Computed values

formula & space group & functional & magnetic moment per atom [μ_B/atom] \\
\hline
BaGa4O7 & P6_3/m & r2SCAN meta-GGA & 0.00 \\
Ba5In2Hf2O11F2 & I4/mmm & r2SCAN meta-GGA & 0.00 \\